LiPdPt2B (space group P-62m) by r2SCAN+rVV10 => plasma frequency maximized over polarization directions 7.13 eV, difference between the maximum and minimum plasma frequencies 3.51 eV